Relaxed structures from a DFT study of a Ge dangling bond (backed by three Ge) near the interface of Al2O3 on Ge(001)

They can include metastable forms and reference structures, such as a clean host or a free molecule. Learned potentials proposed many of the starting structures, and made any amorphous part.

A reaction's end (Al52Ge96H6NO90, net moment 1 μB), relaxed in r2SCAN:
245
Lattice="11.3521 0 0 0 11.3521 0 0.9681 0.4424 29.8057" pbc="T T T"
O 8.528 8.742 0.07
Ge 5.021 10.582 0.413
Ge 2.059 1.959 0.507
Ge 4.397 4.232 0.485
Ge 7.472 1.429 0.679
Ge 10.586 4.883 0.726
Ge 1.07 6.542 0.811
Ge 7.46 7.446 0.831
Ge 9.879 9.709 0.875
Ge 3.346 0.318 1.878
Ge 5.968 2.933 1.918
Ge 0.287 3.029 1.898
Ge 3.07 5.737 1.955
Ge 5.824 8.802 1.964
Ge 8.839 5.851 2.096
Ge 0.233 8.47 2.076
Ge 8.764 0.066 2.18
Ge 1.748 10.125 3.215
Ge 4.459 7.258 3.324
Ge 10.276 1.556 3.377
Ge 7.329 4.412 3.365
Ge 4.62 1.593 3.494
Ge 1.744 4.3 3.455
Ge 7.321 10.002 3.533
Ge 10.174 7.228 3.619
Ge 0.348 0.133 4.768
Ge 8.786 2.971 4.768
Ge 5.918 5.852 4.773
Ge 3.068 8.678 4.751
Ge 5.963 0.126 4.902
Ge 3.144 2.94 4.899
Ge 0.298 5.74 4.864
Ge 8.753 8.646 4.967
Ge 4.541 4.425 6.247
Ge 10.197 4.353 6.248
Ge 1.682 7.241 6.226
Ge 4.496 10.047 6.237
Ge 10.236 10.104 6.244
Ge 1.715 1.515 6.283
Ge 7.402 1.563 6.257
Ge 7.325 7.197 6.3
Ge 8.815 0.15 7.675
Ge 0.259 2.944 7.668
Ge 5.953 2.978 7.651
Ge 3.102 5.824 7.651
Ge 8.781 5.773 7.671
Ge 0.252 8.633 7.654
Ge 5.913 8.652 7.674
Ge 3.111 11.44 7.693
Ge 4.542 1.533 9.082
Ge 10.212 1.548 9.113
Ge 1.682 4.388 9.079
Ge 7.377 4.358 9.086
Ge 4.503 7.233 9.077
Ge 10.185 7.211 9.098
Ge 1.66 10.039 9.083
Ge 7.366 10.071 9.081
Ge 5.946 5.807 10.432
Ge 3.057 2.901 10.483
Ge 8.78 2.946 10.522
Ge 11.613 5.793 10.528
Ge 3.067 8.627 10.485
Ge 8.749 8.625 10.511
Ge 5.978 11.501 10.527
Ge 11.616 11.463 10.502
Ge 4.527 4.364 11.782
Ge 10.209 4.333 11.947
Ge 7.312 7.186 11.919
Ge 4.477 10.067 11.857
Ge 10.164 10.089 11.906
Ge 1.639 1.501 11.986
Ge 7.405 1.551 12
Ge 1.664 7.254 11.956
Ge 3.125 5.724 13.214
Ge 5.947 3.076 13.281
Ge 8.758 5.75 13.31
Ge 5.813 8.61 13.263
Ge 11.489 2.821 13.446
Ge 11.594 8.744 13.352
Ge 3.097 11.42 13.369
Ge 8.846 11.475 13.446
Ge 4.64 1.518 14.632
Ge 1.733 4.287 14.612
Ge 10.141 7.271 14.646
Ge 7.246 10.013 14.629
Ge 4.432 7.138 14.702
Ge 7.462 4.276 14.838
Ge 1.639 10.116 14.929
Ge 10.075 1.565 15.164
Ge 11.656 5.81 15.812
Ge 6.25 6.054 15.961
Ge 8.557 8.56 16.018
Ge 6.223 0.336 16.055
Ge 3.083 2.799 16.058
Ge 2.714 8.222 16.113
Ge 7.9 2.311 16.401
Ge 0.55 0.405 16.564
O 7.437 7.245 16.673
H 3.987 10.962 16.705
O 1.383 6.987 16.802
H 10.94 5.098 16.972
O 1.77 1.888 17.08
N 4.813 11.08 17.289
O 9.181 9.453 17.364
O 6.283 3.021 17.491
O 3.551 8.715 17.519
O 3.576 3.522 17.634
O 5.767 5.858 17.704
H 4.623 0.557 17.845
O 8.699 2.324 18.106
O 11.726 11.012 18.117
O 6.597 9.212 18.174
Al 5.24 4.272 18.372
Al 1.831 3.127 18.544
Al 6.601 7.394 18.523
Al 4.842 9.369 18.475
Al 0.971 6.738 18.571
O 1.673 5.056 18.798
Al 7.109 2.513 19.029
O 11.417 3.033 19
Al 8.374 9.368 18.959
O 1.228 8.302 19.189
O 10.744 6.181 19.338
O 8.151 7.572 19.381
Al 11.689 9.765 19.383
O 5.754 1.329 19.509
O 5.109 7.827 19.516
H 4.861 1.685 19.583
Al 9.883 2.208 19.559
O 6.627 4.021 19.751
O 4.37 4.77 19.824
O 10.053 9.172 19.856
O 4.468 10.422 19.937
Al 11.204 4.564 20.035
O 7.73 10.688 20.045
O 2.544 2.949 20.188
Al 2.708 4.911 20.304
Al 9.777 7.427 20.321
O 8.079 1.893 20.392
Al 6.056 11.134 20.372
O 10.264 0.697 20.576
O 9.772 3.724 20.696
O 1.367 10.689 20.701
O 2.938 6.585 21.006
Al 4.496 7.523 21.14
Al 3.098 10.461 21.096
Al 5.639 4.482 21.155
O 1.089 4.926 21.278
Al 8.582 0.32 21.389
Al 8.416 3.131 21.648
Al 11.634 0.435 21.662
O 5.647 6.198 21.658
O 11.174 7.354 21.715
O 8.776 6.976 21.816
Al 2.715 2.393 21.878
Al 1.405 6.596 21.905
O 3.473 0.654 22.013
O 3.533 8.978 21.993
O 4.581 3.326 22.055
O 6.312 8.594 22.108
O 6.287 11.518 22.077
O 0.974 1.9 22.32
O 7.256 4.238 22.342
Al 7.07 7.035 22.277
O 8.837 1.683 22.602
O 8.534 10.354 22.703
Al 4.894 0.582 23.117
Al 10.04 7.103 23.052
Al 6.798 9.883 23.185
O 11.293 10.893 23.165
O 2.588 3.247 23.496
O 1.757 6.674 23.563
Al 4.31 3.466 23.812
Al 3.861 9.044 23.76
O 7.389 6.462 23.946
O 5.107 10.362 23.906
Al 9.791 10.253 24.005
Al 0.907 2.695 24.065
Al 7.119 4.607 24.105
O 10.4 5.783 24.221
O 10.019 8.451 24.179
O 4.836 1.838 24.329
Al 8.876 1.841 24.321
O 10.309 2.9 24.441
O 4.456 7.593 24.401
O 5.314 4.779 24.524
O 7.383 2.781 24.574
O 2.592 10.006 24.634
Al 1.062 10.915 24.576
Al 12.153 5.924 24.711
O 7.157 9.125 24.873
O 9.031 11.569 25.015
O 1.334 1.236 25.062
O 0.893 4.242 25.183
Al 9.948 4.414 25.396
Al 7.655 7.461 25.388
Al 4.913 6.339 25.452
O 11.209 10.075 25.583
O 8.168 4.734 25.673
Al 10.73 8.252 25.945
Al 5.182 1.475 26.078
O 12.036 6.982 26.125
O 6.585 11.731 26.199
Al 7.315 3.257 26.335
Al 6.432 9.973 26.312
O 9.061 7.635 26.418
Al 3.256 10.137 26.366
O 3.732 0.572 26.459
O 6.352 6.874 26.48
O 2.777 3.095 26.664
O 3.776 5.876 26.723
Al 2.138 1.439 26.788
O 5.672 2.987 26.828
Al 8.401 11.678 26.756
O 8.529 2.155 26.897
Al 0.92 3.841 26.961
O 2.765 8.503 26.963
O 4.885 9.593 26.974
O 10.461 4.066 27.05
O 1.698 10.963 27.224
Al 2.151 6.832 27.272
O 7.93 9.96 27.349
Al 11.269 10.574 27.45
O 11.941 2.171 27.492
Al 3.469 4.351 27.622
O 9.99 11.747 27.595
O 10.73 8.903 27.657
Al 10.147 2.283 27.774
O 1.779 5.09 27.867
Al 9 8.659 27.965
Al 6.404 6.815 28.289
Al 3.887 8.607 28.442
O 6.247 5.178 28.877
O 8.01 7.447 28.9
H 5.544 10.54 28.866
O 2.621 1.355 28.962
O 2.55 7.325 28.974
Al 2.141 11.032 28.999
O 5.255 7.781 29.074
H 10.972 5.068 29.156
O 11.777 10.794 29.309
O 9.601 2.613 29.429
O 3.959 3.772 29.357
O 3.304 9.915 29.459
O 7.321 0.754 29.642

A reaction's end (Al52Ge96H6NO90, net moment 1 μB), relaxed in r2SCAN:
245
Lattice="11.3521 0 0 0 11.3521 0 0.9681 0.4424 29.8057" pbc="T T T"
O 8.53 8.742 0.081
Ge 5.012 10.578 0.408
Ge 2.058 1.956 0.521
Ge 4.397 4.231 0.49
Ge 7.477 1.425 0.68
Ge 10.586 4.879 0.721
Ge 1.071 6.538 0.809
Ge 7.46 7.445 0.828
Ge 9.882 9.707 0.875
Ge 3.347 0.315 1.889
Ge 5.97 2.93 1.918
Ge 0.284 3.032 1.908
Ge 3.068 5.734 1.959
Ge 5.817 8.797 1.96
Ge 8.839 5.848 2.096
Ge 0.233 8.465 2.076
Ge 8.764 0.06 2.183
Ge 1.744 10.119 3.217
Ge 4.455 7.255 3.327
Ge 10.268 1.552 3.383
Ge 7.327 4.407 3.368
Ge 4.623 1.592 3.497
Ge 1.743 4.3 3.461
Ge 7.316 9.997 3.531
Ge 10.174 7.225 3.619
Ge 0.343 0.129 4.773
Ge 8.781 2.968 4.781
Ge 5.916 5.849 4.776
Ge 3.066 8.676 4.76
Ge 5.961 0.121 4.905
Ge 3.142 2.936 4.901
Ge 0.295 5.737 4.868
Ge 8.75 8.64 4.965
Ge 1.675 7.235 6.234
Ge 4.494 10.046 6.241
Ge 10.229 10.097 6.247
Ge 1.712 1.512 6.283
Ge 7.391 1.554 6.27
Ge 4.536 4.42 6.251
Ge 10.194 4.352 6.253
Ge 7.323 7.193 6.3
Ge 8.81 0.141 7.685
Ge 0.255 2.939 7.667
Ge 5.945 2.977 7.665
Ge 3.101 5.821 7.66
Ge 8.778 5.769 7.673
Ge 5.91 8.645 7.671
Ge 11.598 8.632 7.665
Ge 3.105 11.438 7.693
Ge 4.525 1.529 9.093
Ge 10.207 1.547 9.112
Ge 1.672 4.381 9.081
Ge 7.377 4.358 9.091
Ge 4.503 7.235 9.08
Ge 10.177 7.204 9.106
Ge 1.66 10.039 9.087
Ge 7.357 10.055 9.088
Ge 5.949 5.812 10.438
Ge 3.045 2.906 10.501
Ge 8.777 2.943 10.523
Ge 11.614 5.793 10.535
Ge 3.067 8.626 10.487
Ge 8.747 8.618 10.529
Ge 5.971 11.494 10.529
Ge 11.61 11.465 10.5
Ge 4.516 4.381 11.778
Ge 10.21 4.325 11.946
Ge 7.307 7.176 11.946
Ge 4.476 10.059 11.864
Ge 10.166 10.089 11.903
Ge 1.619 1.495 11.997
Ge 7.401 1.542 11.994
Ge 1.665 7.258 11.959
Ge 5.921 3.061 13.249
Ge 3.132 5.745 13.226
Ge 8.778 5.741 13.325
Ge 5.823 8.626 13.292
Ge 11.593 8.747 13.35
Ge 3.085 11.412 13.367
Ge 8.855 11.475 13.439
Ge 11.488 2.835 13.468
Ge 4.61 1.526 14.613
Ge 1.747 4.303 14.618
Ge 7.279 10.021 14.648
Ge 4.438 7.154 14.729
Ge 10.151 7.281 14.658
Ge 7.415 4.266 14.794
Ge 1.623 10.123 14.928
Ge 10.052 1.563 15.164
Ge 11.698 5.847 15.82
Ge 6.234 0.383 15.999
Ge 6.246 6.037 15.987
Ge 8.563 8.548 16.046
Ge 3.083 2.808 16.064
Ge 2.745 8.283 16.142
Ge 7.849 2.376 16.428
Ge 0.539 0.423 16.565
O 7.484 7.188 16.661
O 1.428 7.023 16.8
O 1.74 1.916 17.041
H 10.976 5.134 16.975
H 4.064 11.334 16.965
O 6.348 3.083 17.419
O 9.218 9.435 17.374
N 4.995 11.198 17.353
O 3.57 8.858 17.514
O 3.579 3.522 17.629
O 5.772 5.844 17.715
H 5.132 0.587 18.099
O 8.697 2.314 18.084
O 6.647 9.169 18.12
O 11.728 11.023 18.108
Al 5.252 4.233 18.397
Al 6.618 7.376 18.543
Al 4.913 9.41 18.474
Al 1.849 3.135 18.567
Al 0.989 6.755 18.58
O 1.688 5.08 18.794
Al 7.078 2.446 19.042
O 11.422 3.051 18.986
Al 8.384 9.368 18.974
H 2.898 0.833 19.067
O 1.249 8.324 19.174
O 5.81 1.312 19.341
O 10.759 6.2 19.334
O 8.17 7.565 19.392
Al 11.704 9.781 19.393
O 5.131 7.837 19.5
Al 9.887 2.22 19.559
O 6.628 3.997 19.729
O 4.373 4.784 19.819
O 10.072 9.177 19.857
O 4.529 10.408 19.947
Al 11.223 4.582 20.038
O 7.741 10.665 20.064
O 2.506 3.023 20.226
Al 2.718 4.944 20.315
Al 9.796 7.437 20.329
Al 6.071 11.289 20.315
O 8.136 1.904 20.389
O 10.293 0.697 20.567
O 9.8 3.741 20.704
O 1.385 10.688 20.705
O 2.97 6.615 21.02
Al 5.642 4.465 21.136
Al 4.545 7.556 21.145
Al 3.139 10.487 21.069
O 1.091 4.983 21.28
Al 8.598 11.663 21.376
O 5.674 6.183 21.637
Al 11.655 0.44 21.663
Al 8.447 3.131 21.65
O 11.192 7.39 21.719
O 8.796 6.979 21.826
Al 2.749 2.404 21.876
Al 1.43 6.641 21.909
O 3.483 0.664 22.022
O 3.544 9.001 21.99
O 4.587 3.335 22.065
O 6.293 8.561 22.122
O 6.31 11.542 22.065
O 0.993 1.901 22.328
O 7.278 4.229 22.344
Al 7.086 7.015 22.276
O 8.864 1.675 22.601
O 8.542 10.346 22.701
Al 4.918 0.6 23.1
Al 10.063 7.111 23.054
Al 6.798 9.888 23.149
O 11.3 10.893 23.166
O 2.598 3.255 23.505
O 1.759 6.701 23.574
Al 3.877 9.059 23.748
Al 4.319 3.473 23.816
O 5.125 10.378 23.899
O 7.396 6.454 23.951
Al 9.794 10.254 23.997
Al 0.922 2.695 24.059
Al 7.132 4.601 24.104
O 10.411 5.788 24.227
O 10.031 8.455 24.188
O 4.846 1.844 24.332
Al 8.891 1.838 24.314
O 10.319 2.9 24.45
O 4.457 7.611 24.417
O 5.326 4.782 24.532
O 7.396 2.772 24.581
O 2.606 10.008 24.64
Al 1.073 10.913 24.567
Al 0.812 5.926 24.712
O 7.164 9.127 24.862
O 9.044 11.569 25.021
O 1.341 1.234 25.064
O 0.901 4.245 25.19
Al 9.96 4.414 25.4
Al 4.922 6.345 25.448
Al 7.661 7.467 25.381
O 11.23 10.073 25.591
O 8.179 4.727 25.678
Al 10.741 8.251 25.946
Al 5.188 1.478 26.074
O 12.046 6.979 26.136
O 6.592 11.735 26.203
Al 7.323 3.252 26.336
Al 6.436 9.975 26.295
O 9.067 7.633 26.417
Al 3.267 10.136 26.363
O 3.74 0.572 26.465
O 6.361 6.881 26.483
O 2.784 3.089 26.67
O 3.79 5.876 26.728
Al 2.141 1.434 26.773
O 5.675 2.99 26.834
Al 8.407 11.678 26.755
O 8.528 2.153 26.924
Al 0.932 3.838 26.964
O 2.776 8.505 26.976
O 4.896 9.599 26.986
O 10.471 4.062 27.059
O 1.709 10.962 27.234
Al 2.164 6.829 27.273
O 7.931 9.959 27.347
Al 11.277 10.572 27.443
O 11.952 2.167 27.499
Al 3.485 4.344 27.619
O 9.997 11.744 27.6
O 10.732 8.903 27.663
Al 10.156 2.28 27.777
O 1.795 5.085 27.877
Al 8.999 8.658 27.953
Al 6.405 6.818 28.287
Al 3.898 8.612 28.447
O 6.245 5.183 28.887
O 8.014 7.447 28.901
H 5.538 10.549 28.855
O 2.625 1.349 28.987
O 2.559 7.322 28.98
Al 2.148 11.027 29.002
O 5.263 7.785 29.088
H 10.971 5.053 29.153
O 11.783 10.79 29.316
O 9.617 2.605 29.443
O 3.963 3.764 29.374
O 3.308 9.911 29.48
O 7.316 0.752 29.658
